fcc Cu(111) with one adsorbed O atom per cell, 89 Å² surface cell by LAK + Boltzmann transport (remark: the same calculation in r2SCAN missed its lab check) → diffuse scattering fraction 1 - p (0 for specular scattering) 0.447, Δρ·d per surface, thick-film limit 5.25 μΩ cm nm, per-defect diffuse scattering cross section 21.6 Å², Δ(ρt) relative to the clean surface, per defect per nm² 2.54 μΩ cm nm